Simulation summary

clean (100)-oriented TiN surface, C atom (in C2H6N; bonded to 3 H and N; one of 2 alike) of the adsorbed product of the step HfCp(NMe2)3 → Hf(C5H5)(NMe2)2* + NMe2*, surface coverage 0.86 nm⁻²; r²SCAN on r²SCAN+rVV10 geometries (remark: the program warned about the relaxation's electronic state; the product may have lower forms; the hole is probably overscreened in this small cell); C Bader charge (core-hole state, incl. hole charge) -0.74 e; increase in the adsorbate's Bader electron population with the core hole (an overestimate of the charge transfer) 0.60
the gas-phase dissociative ionization e⁻ + HfCl2(NH2)2 → HfCl2(NH2)⁺ + NH2 + 2 e⁻; CCSD(T)//ωB97X-D3(BJ) (remark: not checked against measurements); thermochemical threshold E_th(0 K) 11.71 eV
Ir(211) with adsorbed CH₃CHO; RPBE//rev-vdW-DF2 (remark: the same calculation in rev-vdW-DF2 missed its lab check); adsorption energy (negative values indicate binding) -0.84 eV; ΔE_form with CH₄, H₂O and H₂ gases as the energy reference 1.86 eV
cubic BAs in F4̄3m, no. 216, H-vacancy pair (Hᵢ–V_B), most favourable atomic arrangement for each defect charge; hybrid DFT (HSE06) (remark: not checked against measurements); hydrostatic strain-induced shift in formation energy for charge state q = -1 at ΔV/V = -1.5%, with E_F at the valence band maximum 16 meV; hydrostatic strain-induced shift in formation energy for charge state q = -1 at ΔV/V = +1.5%, with E_F at the valence band maximum -28 meV; change in defect formation energy at -2% biaxial strain in the (001) plane, most favorable orientation, charge state -1, Fermi level at the VBM -240 meV; formation enthalpy change of the defect in charge state -1 with uniaxial loading along [110] to -1% strain, preferred orientation, Fermi energy at the valence-band edge -132 meV; formation enthalpy change of the defect in charge state -1 with uniaxial loading along [110] to +1% strain, preferred orientation, Fermi energy at the valence-band edge -87 meV
alpha-GaN, vacancy-As pair (V_Ga–As_N), total magnetization (μB): 0 for q = -1, 1 for q = -2; DD-r²SCAN + one-dimensional multiphonon theory with HSE06 coupling (remark: the same atoms are lower as another defect; a lower electronic state was found; one charge is never the lowest (negative U); such values missed their lab check badly, and real capture can be far faster); direct NMP electron capture cross section, 300 K, charge state -1 1.2e-18 cm²
monoclinic ZrO₂, Pb replacing Zr (Pb_Zr), most favourable atomic arrangement for each defect charge; DD-r²SCAN (remark: not checked against measurements); ε(+1/0) − E_v 0.66 eV; pressure coefficient of the (+1/0) charge transition level with respect to the valence band edge -7 meV/GPa; d[E_C − ε(+1/0)]/dP 9 meV/GPa
a-SiO₂ with a surface OH coverage of 4.1 per nm², Mo(CO)6 adsorbed on a full inhibitor layer of acetic acid (bound by AcOH + OH* → C2H3O2* + H2O; 3.4 per nm²), 1.45 nm² of surface per supercell; transition-state theory on r²SCAN+rVV10 (remark: not checked against measurements; one patch of a glass that a learned potential made; the slab has a lower form; with estimated vibrations); Arrhenius activation energy for molecular desorption (250 °C) 0.59 eV; log10 of the pre-exponential for desorption of the adsorbed molecule without reaction, in s⁻¹, at 250 °C 16.4; log10 of the molecular desorption rate constant in s⁻¹ at 150 °C 9.4; log10 of the molecular desorption rate constant in s⁻¹ at 250 °C 10.7; log10 of the molecular desorption rate constant in s⁻¹ at 350 °C 11.6
amorphous In-Ga-Zn oxide (In:Ga:Zn = 4:2:3), Zn atom (bonded to 4 O; to 5 O without the defect; 2.73 Å from the defect) at an O vacancy (charge 0; the missing O was bonded to 1 In, 1 Ga and 1 Zn; nearest metals In at 1.4 Å, Zn at 1.9 Å, Zn at 2.7 Å, Ga at 3.1 Å and In at 3.4 Å); DFT (r2SCAN) (remark: such values missed their lab check; a learned potential made the glass); ⁶⁷Zn C_Q 40.0 MHz; asymmetry η_Q of the quadrupole coupling tensor 0.28